Simulation summary

r2SCAN+rVV10 gives 6-atom Nb nucleus on a W(110) substrate (most stable flat-lying geometry) a minimum Nb-Nb interatomic distance in the cluster of 2.67 Å, a d_min(W_surf) of 2.58 Å, a net Bader charge of the cluster of 1.37 e, a net spin magnetization of the cluster by Hirshfeld partitioning of 0.8 μ_B and an adhesion energy relative to the free cluster frozen in its supported geometry (positive = bound) of 26.18 eV.